First-principles data

Calculations on the (0001) facet of A-type Sc₂O₃ (22.2 Å thick layer) with rigid-ion Morse (force field) yield a surface energy of 0.53 J/m2.

Calculations on the (101̄0) facet of TaVC₂ in #166 (5.2 Å thick layer) with rev-vdW-DF2 (remark: doubtful: it includes the strain energy of another functional's geometry) yield a surface energy of 3.75 J/m2.

With MACE-MPA-0+D3(BJ) (machine-learned potential), we obtain for the (1 0 0) facet of BiSi₂NbO₈ in #119 (3.4 Å thick layer) a surface energy of 0.89 J/m2.

Calculations on the (112̄0) facet of theta-TaN in #187 (7.3 Å thick layer) with DFT-PBE yield a surface energy of 3.18 J/m2.